DFT results

When the model's only Hf atom bonded to four O, one Al and one Ti in the monoclinic HfO2(001) in a stack of monoclinic HfO2(001) between Ti3AlC(001) electrodes is calculated with PBEsol on r2SCAN geometries (remark: atoms' shifts narrowly missed their lab check; one small model of the interface; the stack's own moments are left out; the shift's zero is unsure by a few tenths of an eV; the frozen core made Hf's shifts 21% too large in test molecules), the initial-state Hf 4f binding-energy shift (relative to the mean line 3 to 5.5 Å from the metal in the monoclinic HfO2(001)) is -0.10 eV. We ran PBEsol on HSE06 geometries on the model's only Hf atom bonded to five O in the amorphous HfO2 in a stack of amorphous HfO2 on amorphous SiO2 (remark: atoms' shifts narrowly missed their lab check; one small model of the interface; the frozen core made Hf's shifts 21% too large in test molecules) and found that its initial-state Hf 4f binding-energy shift (relative to the mean line inside the amorphous HfO2) is -0.03 eV. We ran PBEsol on HSE06 geometries on the model's only Hf atom bonded to five O and one H in the amorphous HfO2 in a stack of In-terminated InAs(001)/HfO₂ heterostructure (remark: atoms' shifts narrowly missed their lab check; one small model of the interface; the frozen core made Hf's shifts 21% too large in test molecules) and found that its initial-state Hf 4f binding-energy shift (relative to the mean line inside the amorphous HfO2) is -0.27 eV.